DFT results

We ran PBE0 on SrCu₃InTe₄ in Ama2, orthorhombic and found that its computed band gap is 2.1 eV. We ran HSE12 on RbCN in R3m, rhombohedral (on the lattice of KCN) and found that its computed direct gap E_g,dir is 7.831 eV. We ran rVV10 on C2H6N10S2 in P-1 (at 3 GPa) and found that its lowest zone-center optical phonon frequency (negative if imaginary) is 109.7 cm^-1. When Rb₂FeF₅ in P4/mmm, tetragonal (+3% uniaxial strain along [001]) is calculated with LDA+U, the total magnetic moment per atom is 0.0 μ_B/atom.